Formula & Symmetry & Theory & Result \\
\hline
ThPu2O6 & P-3m1 & r²SCAN & shortest Pu–O distance 2.35 angstrom; shortest Th–O distance 2.38 angstrom \\
tetragonal La$_2$Au$_3$ & I4/mmm & r²SCAN & shortest La–Au distance 3.13 angstrom \\
monoclinic Na$_3$NiCr$_2$S$_6$ & C2/m & r²SCAN & shortest Ni–S distance 2.29 angstrom; shortest Cr–S distance 2.41 angstrom; shortest Na–S distance 2.78 angstrom \\
monoclinic ReBr$_2$Cl$_2$ & C2/m & r2SCAN+rVV10 & shortest Re–Cl distance 2.30 angstrom; shortest Re–Br distance 2.47 angstrom \\
Na2TcBr6 & P21/c & r2SCAN+rVV10 & shortest Tc–Br distance 2.52 angstrom; shortest Na–Br distance 2.95 angstrom \\
monoclinic ZnV$_3$O(PO$_4$)$_3$ & P2$_1$/m & r2SCAN+U & shortest P–O distance 1.51 angstrom; shortest V–O distance 1.85 angstrom; shortest Zn–O distance 2.06 angstrom \\
PtBr4 & P2/c & r2SCAN+rVV10 & shortest Pt–Br distance 2.45 angstrom \\
cubic K$_4$NpTa$_3$O$_{12}$ & Im$\bar{3}$m & r²SCAN & shortest Ta–O distance 1.95 angstrom; shortest Np–O distance 2.11 angstrom; shortest K–O distance 2.87 angstrom \\
Br$_{8}$CoFe$_{2}$Tl & P1 & r2SCAN+U+rVV10 & shortest Fe–Br distance 2.32 angstrom; shortest Co–Br distance 2.50 angstrom; shortest Tl–Br distance 3.17 angstrom \\
monoclinic Rb$_2$InBiH & P2$_1$/m & r2SCAN+rVV10 & shortest In–H distance 1.91 angstrom; shortest Rb–H distance 2.70 angstrom; shortest In–Bi distance 3.05 angstrom \\
monoclinic CuRh$_2$Se$_4$ & C2/m & r²SCAN & shortest Rh–Se distance 2.47 angstrom; shortest Cu–Se distance 2.55 angstrom \\
monoclinic Ni$_2$Sn$_5$ & C2/c & r²SCAN & shortest Ni–Sn distance 2.60 angstrom \\
tetragonal Ta$_4$Nb$_5$Ru & P4/mmm & r²SCAN & shortest Nb–Ru distance 2.78 angstrom; shortest Ta–Nb distance 2.83 angstrom \\
Y2RuAuC & P4/mmm & r²SCAN & shortest Ru–C distance 1.93 angstrom; shortest Y–C distance 2.49 angstrom; shortest Y–Au distance 3.15 angstrom \\
monoclinic C$_8$H$_{20}$NiO$_4$P$_2$S$_4$ & P2$_1$/c & r2SCAN+rVV10 & shortest H–C distance 1.09 angstrom; shortest C–O distance 1.46 angstrom; shortest P–O distance 1.58 angstrom; shortest P–S distance 2.00 angstrom; shortest Ni–S distance 2.21 angstrom \\
monoclinic Zn$_5$Ga$_3$Al$_3$ & C2 & r²SCAN & shortest Ga–Al distance 2.59 angstrom; shortest Zn–Ga distance 2.59 angstrom \\
monoclinic KTl$_2$NpCl$_8$ & P2/m & r2SCAN+rVV10 & shortest Np–Cl distance 2.60 angstrom; shortest Tl–Cl distance 2.80 angstrom; shortest K–Cl distance 3.02 angstrom \\
trigonal Y$_2$Pd$_3$PtIn$_2$ & P3m1 & r²SCAN & shortest Pd–In distance 2.74 angstrom; shortest Pt–In distance 2.75 angstrom; shortest Y–Pd distance 2.99 angstrom; shortest Y–Pt distance 2.99 angstrom \\
Au14ZnGa & Cmmm & r²SCAN & shortest Au–Ga distance 2.82 angstrom; shortest Au–Zn distance 2.83 angstrom; smallest gold–gold separation d$_{min}$ 2.85 angstrom \\
hexagonal Cs$_6$YTe$_4$ & P6$_3$mc & r2SCAN+rVV10 & shortest Y–Te distance 2.93 angstrom; shortest Cs–Te distance 3.83 angstrom \\
tetragonal HfTiAs & P4/nmm & r²SCAN & smallest titanium–titanium separation d$_{min}$ 2.63 angstrom; shortest Ti–As distance 2.66 angstrom; shortest Hf–As distance 2.76 angstrom \\
trigonal Zr$_3$TiAs$_2$P$_2$ & P3m1 & r²SCAN & shortest Ti–P distance 2.47 angstrom; shortest Zr–P distance 2.58 angstrom; shortest Ti–As distance 2.68 angstrom; shortest Zr–As distance 2.78 angstrom \\
hexagonal Hf$_3$Cu$_2$Zn$_3$ & P$\bar{6}$2m & r²SCAN & shortest Cu–Zn distance 2.57 angstrom; shortest Hf–Cu distance 2.69 angstrom \\
Cs2RuBr6 & Fm-3m & r2SCAN+rVV10 & shortest Ru–Br distance 2.50 angstrom; shortest Cs–Br distance 3.74 angstrom \\
monoclinic CsPu$_2$F$_8$ & C2/m & r²SCAN & shortest Pu–F distance 2.29 angstrom; shortest Cs–F distance 3.00 angstrom \\
KAuPSeS2 & C2/m & r2SCAN+rVV10 & shortest P–S distance 2.07 angstrom; shortest P–Se distance 2.14 angstrom; shortest Au–S distance 2.31 angstrom; shortest K–S distance 3.36 angstrom \\
monoclinic Fr$_2$GeB$_4$O$_9$ & C2 & r²SCAN & shortest B–O distance 1.36 angstrom; shortest Ge–O distance 1.74 angstrom; shortest Fr–O distance 3.11 angstrom \\
IrSn4 & P3121 & r²SCAN & shortest Ir–Sn distance 2.73 angstrom \\
tetragonal GaSiTe$_4$ & I$\bar{4}$ & r2SCAN+rVV10 & shortest Si–Te distance 2.52 angstrom; shortest Ga–Te distance 2.63 angstrom \\
orthorhombic Nb$_2$Rh$_5$Si & Pbam & r²SCAN & shortest Rh–Si distance 2.47 angstrom; shortest Nb–Rh distance 2.64 angstrom \\
triclinic ZnHPO$_4$·H$_2$O & P$\bar{1}$ & r2SCAN+rVV10 & shortest H–O distance 0.97 angstrom; shortest P–O distance 1.52 angstrom; shortest Zn–O distance 1.98 angstrom \\
monoclinic Pd$_8$Bi$_2$Se & C2/m & r²SCAN & shortest Pd–Se distance 2.47 angstrom; shortest Pd–Bi distance 2.70 angstrom \\